Calculated properties

Task: estimate the DFT (r2SCAN) result for a Ga atom (bonded to 4 O; 3.60 Å from the defect) at interstitial H (charge -1; as H on metal; nearest metals Ga at 1.6 Å, In at 2.3 Å, Zn at 2.7 Å, Ga at 3.0 Å and Ga at 3.0 Å) in amorphous InGaZnO4 of low density (4.75 g/cm³) (remark: not checked against measurements; a learned potential made the glass; usually not the lowest form at this charge; includes a lasting rearrangement of the glass; without the cell's charged background, about 0.2 eV higher per unit of positive charge; with the core hole its sign may differ).
Answer: initial-state contribution to the Ga 1s binding energy shift from the average over Ga atoms in the defect-free film -0.26 eV and Ga 1s BE shift (initial state only, same atom, defective minus pristine) -0.12 eV